Computed values

Task: estimate the PET-OMat-S (machine-learned potential) result for ordered CaPdAlSi₀.₅Ge₀.₅ (space group Pm, no. 6) (SL with (m, n) = (1, 1)).
Answer: shear modulus (VRH average) 30.44 GPa, Young's modulus (Voigt–Reuss–Hill average) 78.97 GPa, Hill-averaged Poisson ratio 0.297, longitudinal wave speed cL in a polycrystal 4.874 km/s, transverse sound velocity vt of the polycrystalline aggregate 2.619 km/s and θD^el 315.9 K

Task: estimate the PET-MAD-S 1.6 (machine-learned potential) result for ordered Zr₀.₅Hf₀.₅Si (space group Pmn2₁, no. 31).
Answer: shear modulus (VRH average) 89.85 GPa, Young's modulus (Voigt–Reuss–Hill average) 220.4 GPa, highest Γ-point phonon frequency of the simulation cell 401.2 1/cm, Hill-averaged Poisson ratio 0.226, longitudinal wave speed cL in a polycrystal 5.702 km/s and transverse sound velocity vt of the polycrystalline aggregate 3.391 km/s

Task: estimate the DFT-PBEsol result for FeCo2Ir2ZnGa2 (space group P4mm) (1 + 1 superlattice).
Answer: shear modulus (VRH average) 100.8 GPa, Young's modulus (Voigt–Reuss–Hill average) 263.2 GPa, highest Γ-point phonon frequency of the simulation cell 278.5 1/cm, Hill-averaged Poisson ratio 0.306, longitudinal wave speed cL in a polycrystal 5.311 km/s and transverse sound velocity vt of the polycrystalline aggregate 2.807 km/s

Q: What does PET-OMat-S (machine-learned potential) give for SrAgIn2Sn (space group I4mm)?
A: The shear modulus (VRH average) is 17.96 GPa, the Young's modulus (Voigt–Reuss–Hill average) is 46.90 GPa, the elastic constant C11 is 57.84 GPa, the elastic constant C12 is 30.18 GPa, the elastic constant C13 is 29.23 GPa and the elastic constant C33 is 70.34 GPa.

Task: estimate the DFT-PBEsol result for tetragonal SiS₂ (space group I-42d, no. 122).
Answer: shear modulus (VRH average) 19.37 GPa, Young's modulus (Voigt–Reuss–Hill average) 46.97 GPa, elastic constant C11 54.78 GPa, elastic constant C12 -3.23 GPa, elastic constant C13 26.68 GPa and elastic constant C33 48.25 GPa

Task: estimate the PET-MAD-S 1.6 (machine-learned potential) result for intermetallic Pd₂AgSn (space group Fm-3m, no. 225).
Answer: shear modulus (VRH average) 23.14 GPa, Young's modulus (Voigt–Reuss–Hill average) 65.44 GPa, elastic constant C11 132.8 GPa, elastic constant C12 124.6 GPa, elastic constant C44 59.02 GPa and highest Γ-point phonon frequency of the simulation cell 163.1 1/cm

Task: estimate the PET-OMat-S (machine-learned potential) result for CrFePt6 (space group P4/mmm) (1 + 1 superlattice).
Answer: shear modulus (VRH average) 82.54 GPa, Young's modulus (Voigt–Reuss–Hill average) 215.4 GPa, Hill-averaged Poisson ratio 0.305, longitudinal wave speed cL in a polycrystal 4.063 km/s, transverse sound velocity vt of the polycrystalline aggregate 2.153 km/s and θD^el 291.1 K

Q: What does rigid-ion Morse (force field) give for ordered Mg₀.₅Zn₀.₅O (space group P4/nmm, no. 129) (SL with (m, n) = (2, 2))?
A: The shear modulus (VRH average) is 106.5 GPa, the Young's modulus (Voigt–Reuss–Hill average) is 266.4 GPa, the Hill-averaged Poisson ratio is 0.251, the longitudinal wave speed cL in a polycrystal is 7.673 km/s, the transverse sound velocity vt of the polycrystalline aggregate is 4.426 km/s and the θD^el is 695.9 K.

Task: estimate the PET-OMat-S (machine-learned potential) result for Zr6Al2BC (space group R-3m) (2 + 2 superlattice).
Answer: shear modulus (VRH average) 78.95 GPa, Young's modulus (Voigt–Reuss–Hill average) 195.3 GPa, Hill-averaged Poisson ratio 0.237, longitudinal wave speed cL in a polycrystal 6.492 km/s, transverse sound velocity vt of the polycrystalline aggregate 3.811 km/s and θD^el 470.8 K

Q: What does PET-OMat-S (machine-learned potential) give for LuScNAs (space group P2/m, no. 10) (SL with (m, n) = (1, 1))?
A: The shear modulus (VRH average) is 69.21 GPa, the Young's modulus (Voigt–Reuss–Hill average) is 173.6 GPa, the Hill-averaged Poisson ratio is 0.254, the longitudinal wave speed cL in a polycrystal is 5.237 km/s, the transverse sound velocity vt of the polycrystalline aggregate is 3.006 km/s and the θD^el is 388.6 K.

Task: estimate the PET-OMat-S (machine-learned potential) result for Li₃AgH₄S₄ (space group P2, no. 3).
Answer: shear modulus (VRH average) 6.79 GPa, Young's modulus (Voigt–Reuss–Hill average) 18.51 GPa, highest Γ-point phonon frequency of the simulation cell 2608 1/cm, Hill-averaged Poisson ratio 0.363, longitudinal wave speed cL in a polycrystal 3.809 km/s and transverse sound velocity vt of the polycrystalline aggregate 1.765 km/s

Task: estimate the SevenNet-l3i5 (machine-learned potential) result for intermetallic SrLaRh (space group Cmcm, no. 63).
Answer: shear modulus (VRH average) 11.11 GPa, Young's modulus (Voigt–Reuss–Hill average) 29.74 GPa, highest Γ-point phonon frequency of the simulation cell 108.7 1/cm, Hill-averaged Poisson ratio 0.338, longitudinal wave speed cL in a polycrystal 2.881 km/s and transverse sound velocity vt of the polycrystalline aggregate 1.425 km/s

Task: estimate the PET-OMat-S (machine-learned potential) result for intermetallic MnCo₂Ga₄ (space group P4/mmm, no. 123).
Answer: shear modulus (VRH average) 51.91 GPa, Young's modulus (Voigt–Reuss–Hill average) 134.1 GPa, elastic constant C11 207.9 GPa, elastic constant C12 36.20 GPa, elastic constant C13 88.82 GPa and elastic constant C33 128.9 GPa

Task: estimate the DFT-PBEsol result for the ruthenium tungsten oxide RuWO₄ (space group P-42₁m, no. 113) (SL with (m, n) = (2, 2)).
Answer: shear modulus (VRH average) 108.6 GPa, Young's modulus (Voigt–Reuss–Hill average) 289.7 GPa, Hill-averaged Poisson ratio 0.334, longitudinal wave speed cL in a polycrystal 6.960 km/s, transverse sound velocity vt of the polycrystalline aggregate 3.475 km/s and θD^el 526.1 K

Task: estimate the PET-OMat-S (machine-learned potential) result for intermetallic Ca₂Pd₂Ga (space group Fdd2, no. 43).
Answer: shear modulus (VRH average) 23.53 GPa, Young's modulus (Voigt–Reuss–Hill average) 62.17 GPa, highest Γ-point phonon frequency of the simulation cell 231.7 1/cm, Hill-averaged Poisson ratio 0.321, longitudinal wave speed cL in a polycrystal 4.054 km/s and transverse sound velocity vt of the polycrystalline aggregate 2.080 km/s

Task: estimate the MACE-MPA-0 (machine-learned potential) result for intermetallic Ta₄WRu (space group P4/mmm, no. 123).
Answer: shear modulus (VRH average) 92.51 GPa, Young's modulus (Voigt–Reuss–Hill average) 250.5 GPa, elastic constant C11 426.4 GPa, elastic constant C12 226.3 GPa, elastic constant C13 212.1 GPa and elastic constant C33 420.3 GPa

Task: estimate the N12 result for InBiTeSe (space group R3m) (1 + 1 superlattice).
Answer: shear modulus (VRH average) 18.53 GPa, Young's modulus (Voigt–Reuss–Hill average) 45.86 GPa, highest Γ-point phonon frequency of the simulation cell 121.4 1/cm, Hill-averaged Poisson ratio 0.238, longitudinal wave speed cL in a polycrystal 2.746 km/s and transverse sound velocity vt of the polycrystalline aggregate 1.611 km/s

Q: What does PET-OMAD-S (machine-learned potential) give for HfNbCS (space group P-6m2, no. 187)?
A: The shear modulus (VRH average) is 112.2 GPa, the Young's modulus (Voigt–Reuss–Hill average) is 278.9 GPa, the elastic constant C11 is 303.0 GPa, the elastic constant C12 is 102.7 GPa, the elastic constant C13 is 128.5 GPa and the elastic constant C33 is 308.5 GPa.

Q: What does SevenNet-l3i5 (machine-learned potential) give for ScTiAu2 (space group Pmm2) (1 + 1 superlattice)?
A: The shear modulus (VRH average) is 24.15 GPa, the Young's modulus (Voigt–Reuss–Hill average) is 67.47 GPa, the highest Γ-point phonon frequency of the simulation cell is 188.7 1/cm, the Hill-averaged Poisson ratio is 0.397, the longitudinal wave speed cL in a polycrystal is 3.607 km/s and the transverse sound velocity vt of the polycrystalline aggregate is 1.491 km/s.

Task: estimate the PBEsol+D3(BJ) result for CuInSeS (space group Pmm2, no. 25) (SL with (m, n) = (1, 1)).
Answer: shear modulus (VRH average) 23.27 GPa, Young's modulus (Voigt–Reuss–Hill average) 63.34 GPa, highest Γ-point phonon frequency of the simulation cell 293.7 1/cm, Hill-averaged Poisson ratio 0.361, longitudinal wave speed cL in a polycrystal 4.398 km/s and transverse sound velocity vt of the polycrystalline aggregate 2.051 km/s

Q: What does PET-OMat-S (machine-learned potential) give for Sr2LiAgIn4Sn2 (space group Amm2) (1 + 1 superlattice)?
A: The shear modulus (VRH average) is 17.77 GPa, the Young's modulus (Voigt–Reuss–Hill average) is 45.64 GPa, the Hill-averaged Poisson ratio is 0.284, the longitudinal wave speed cL in a polycrystal is 3.147 km/s, the transverse sound velocity vt of the polycrystalline aggregate is 1.728 km/s and the θD^el is 189.9 K.

Task: estimate the EAM (force field) result for intermetallic Pd₂Pt₂CoNi (space group P2₁/m, no. 11) (SL with (m, n) = (2, 2)).
Answer: shear modulus (VRH average) 63.96 GPa, Young's modulus (Voigt–Reuss–Hill average) 175.3 GPa, Hill-averaged Poisson ratio 0.371, longitudinal wave speed cL in a polycrystal 4.589 km/s, transverse sound velocity vt of the polycrystalline aggregate 2.081 km/s and θD^el 293.3 K

Task: estimate the PET-MAD-S 1.6 (machine-learned potential) result for Ba₂HFI₂ (space group P2₁/m, no. 11) (SL with (m, n) = (2, 2)).
Answer: shear modulus (VRH average) 15.64 GPa, Young's modulus (Voigt–Reuss–Hill average) 39.41 GPa, Hill-averaged Poisson ratio 0.260, longitudinal wave speed cL in a polycrystal 3.040 km/s, transverse sound velocity vt of the polycrystalline aggregate 1.732 km/s and θD^el 186.3 K

Q: What does MACE-MPA-0 (machine-learned potential) give for Mg4Ag6InHg (space group P2/m) (1 + 1 superlattice)?
A: The shear modulus (VRH average) is 15.17 GPa, the Young's modulus (Voigt–Reuss–Hill average) is 42.05 GPa, the Hill-averaged Poisson ratio is 0.386, the longitudinal wave speed cL in a polycrystal is 3.247 km/s, the transverse sound velocity vt of the polycrystalline aggregate is 1.398 km/s and the θD^el is 176.5 K.